Simulation summary

1. free pair of neutral scandium and gold atoms, ΔE = E_pair − ΣE_atom, lowest electronic state identified: scalar-relativistic r²SCAN (remark: not checked against measurements) interaction energy ΔE_int at 1.3 Å 38.84 eV, interaction energy ΔE_int at 1.4 Å 24.48 eV, interaction energy ΔE_int at 1.5 Å 15.00 eV, interaction energy ΔE_int at 1.6 Å 8.850 eV, interaction energy ΔE_int at 1.8 Å 1.819 eV, interaction energy ΔE_int at 2 Å -1.343 eV
2. monoclinic Ga₂O₃, point defect Co_Ga, charge +1, spin 1/2, on the Ga site with 6 O at a mean 2.00 Å, about Cs symmetry, nucleus: Ga with 6 O at 1.92 to 2.13 Å, 3.09 Å from the atom with the most spin, mean of 2 alike: HSE06 (remark: the isotropic part lacks core polarization) ⁶⁹Ga isotropic hyperfine coupling 9.69 MHz, b(⁶⁹Ga) (axial hf term, A∥ = a + 2b) 1.05 MHz
3. SiCl₃I(ads) → SiCl₂I(ads) + Cl(ads) on Si-terminated Mo₃Si(110): rev-vdW-DF2 (remark: not checked against measurements; an adsorbed state has a lower form, perhaps behind a barrier) reaction energy for separately adsorbed reactants and products -1.35 eV
4. Zr dopant at the coincidence-site-lattice interface between Cu(111) and two stacked graphene sheets, interfacial area of 0.66 nm² per solute, 12:13 surface-cell matching, rotated 16.1°, strains of -1.5% and -1.5% applied to the graphene: rev-vdW-DF2 (remark: the same calculation in r2SCAN missed its lab check; an idealized interface, with no sites tried inside the graphene) change in Griffith work of interfacial separation per solute atom (Rice-Wang, negative if embrittling), solute on the copper fracture surface 0.74 eV
5. α-cristobalite SiO2(101) with 4.9 single silanols per nm², C atom (bonded to 3 H and C; 2.3 Å above the adsorbate-free surface's top heavy atom) of intact adsorbed GaEt3, coverage 0.61 per nm²: PBEsol ΔSCF on r²SCAN+rVV10 geometries (remark: not checked against measurements) carbon 1s core-electron binding energy shift (ΔCEBE) relative to the C site bonded to 3 H and one C in gaseous Ga(C2H5)3 -0.35 eV
6. 4H-SiC(0001) passivated with one OH group per surface silicon, band of the Si-C stretch of CH3 bonded to Si (mixed with the rock of CH3 bonded to Si; 2 modes per cell) at the reacting site after the step O-H* + SiMe3(NMe2) → O-SiMe3* + HNMe2, 1.0 nm² supercell: r²SCAN+rVV10 (remark: an idealized termination; the product may have lower forms) intensity-weighted band centre (harmonic) 675 cm⁻¹, harmonic frequency with H replaced by D 568 cm⁻¹
7. amorphous In-Zn oxide (In:Zn = 1:3), In atom (bonded to 5 O; 2.89 Å from the defect) at interstitial H (charge -1; as a hydroxyl; nearest metals Zn at 2.4 Å, Zn at 2.5 Å, Zn at 2.6 Å, Zn at 2.6 Å and Zn at 2.7 Å): r2SCAN (remark: not checked against measurements; a learned potential made the glass; it may ionize in a larger cell; metals trap two of the electrons, and in HSE06 such forms are almost never as stable as charge +1; without the cell's charged background, about 0.2 eV higher per unit of positive charge; with the core hole its sign may differ) In 1s BE shift (initial state only) vs. mean In BE of the defect-free film 0.33 eV, change in the atom's initial-state In 1s binding energy on introducing the defect -0.10 eV
8. Ge–O bond cleavage in Ge(OH)₃-OGeH₃ (a cluster model of GeO₂) by HF in aqueous solution, 3 additional explicit H₂O, etchant at 1 mol L⁻¹, associative reaction path: ωB97M-V/SMD//B3LYP-D4 (remark: this method missed its lab check; in ωB97M-V/SMD it lies below a neighboring minimum, so is no barrier from that side) ΔG of TS2 vs. separated reactants (H transfer, 25 °C) 15.2 kJ mol⁻¹
9. Si in Fd-3m, ordered alloy with Bi on 1 of 16 Si sites, neutral Si15Bi cell of symmetry F-43m, in shear on (111) along [11-2], other stresses relaxed: r2SCAN change in volume when sheared to 1.4% strain 0.0 %, change in volume when sheared to 3.5% strain 0.0 %, change in volume when sheared to 7% strain -0.1 %, change in volume when sheared to 10.5% strain -0.3 %, change in volume when sheared to 14% strain -0.6 %, change in volume when sheared to 17.5% strain -1.0 %
10. the gas-phase ligand exchange ScBr3 + AlH3 → ScHBr2 + AlH2Br: ωB97M-V//ωB97X-D3(BJ) (remark: not checked against measurements) reaction enthalpy ΔHr (298 K) 53.3 kJ mol⁻¹, Gibbs free energy of reaction at 100 °C and 1 bar 41.8 kJ mol⁻¹, Gibbs free energy of reaction at 200 °C and 1 bar 38.0 kJ mol⁻¹, Gibbs free energy of reaction at 300 °C and 1 bar 34.0 kJ mol⁻¹, Gibbs free energy of reaction at 400 °C and 1 bar 29.9 kJ mol⁻¹
11. gaseous MgMe(OH)⁻, doublet, anion of: hydroxo(methyl)magnesium: ωB97X-D3(BJ) Hirshfeld charge q(Mg) -0.03 e, methyl ligand Hirshfeld charge q(Me) -0.48 e, Hirshfeld charge of the hydroxo ligand -0.49 e, Hirshfeld spin population on the Mg atom 0.81, sum of Hirshfeld atomic spin populations over the methyl ligand 0.12, Hirshfeld ρs(OH ligand) 0.06
12. gaseous La(iPr-fmd)⁻, doublet, anion of: (N,N'-diisopropylformamidinato)lanthanum: PBE0-D3(BJ)//ωB97X-D3(BJ) electronic energy of the S = 3/2 state relative to the S = 1/2 state 0.31 eV